First-principles data

crystal  space group  system  theory  remark  result
Bi3AuCo  P21/m  +2% biaxial strain in the (001) plane, other dimensions held  r2SCAN  -  lowest zone-center optical phonon frequency (negative if imaginary) 25.04 cm⁻¹
Ta2WMo  F-43m  -  r2SCAN  without LO-TO splitting  top zone-centre optical mode 219 cm⁻¹
AuTiZr2  P4/mmm  -  r2SCAN  -  average volume per atom 20 Å³/atom
Ga3P2As  P-4m2  -  PET-OMat-S (machine-learned potential)  -  lattice thermal conductivity at 300 K, averaged over x, y and z 28.69 W/m·K; phonon thermal conductivity κph in the plane normal to c at 300 K 31.94 W/m·K; phonon thermal conductivity along the c-axis at 300 K 22.20 W/m·K; isotropic average of the lattice thermal conductivity tensor at 300 K in the absence of isotopic disorder 29.42 W/m·K